B4BiAsSb2 (#38) (+1.6% biaxial strain in the (001) plane) was studied in HSE06, where its calculated lowest direct band-gap energy E_dir equals 0.882 eV, its median energy of optical excitations equals 5.433 eV, its strain energy per atom equals 6.213 meV/atom and its average in-plane stress (tensile positive) equals 3.523 GPa.
C7H9N (#43) (at 0.5 GPa) was studied in DD-r2SCANH, where its calculated lowest direct band-gap energy E_dir equals 7.073 eV.
Experimentally, WS2 (P63/mmc) has a smallest direct gap of 2.0 eV (300 K, A exciton transition energy, exciton binding not added). Within r2SCAN+D3(BJ), tungstenite (tungsten disulfide) (#194) is found to have a calculated lowest direct band-gap energy E_dir of 1.898 eV.
Within rVV10, C11H7N (#4) (at 1.5 GPa) (remark: doubtful: the cell isn't fully relaxed) is found to have a calculated lowest direct band-gap energy E_dir of 2.449 eV.
Within HSE06, Pb5SnS6 (C2/m) is found to have a calculated lowest direct band-gap energy E_dir of 0.625 eV.
CdHg4SeTe4 (Imm2) (-3% biaxial strain in the (001) plane, other dimensions held) was studied in r2SCANh, where its calculated lowest direct band-gap energy E_dir equals 0.263 eV, its strain energy per atom equals 19.15 meV/atom and its average in-plane stress (tensile positive) equals -3.242 GPa.
ordered Ba0.5Sr0.5O2 (#12) (at 16 GPa) was studied in evGW@r2SCAN, where its calculated lowest direct band-gap energy E_dir equals 5.125 eV and its median energy of optical excitations equals 13.37 eV.
LaYAl2O6 (Imm2) (+1.6% uniaxial strain along [100], other dimensions held) was studied in HSE06@PBE, where its calculated lowest direct band-gap energy E_dir equals 5.998 eV.
Within RS-DDH, In2Zn2O5 (#164) is found to have a calculated lowest direct band-gap energy E_dir of 2.763 eV.
ordered MgS0.2Se0.2Te0.6 (#160) (+2.4% uniaxial strain along [1-100]) was studied in optB88-vdW, where its calculated lowest direct band-gap energy E_dir equals 1.760 eV.
Within HSE06, ordered Sn0.25Ge0.75Te (#166) is found to have a calculated lowest direct band-gap energy E_dir of 0.251 eV.
Within DD-r2SCANH, Ca2MgSi2O7 (P-421m) is found to have a calculated lowest direct band-gap energy E_dir of 8.616 eV.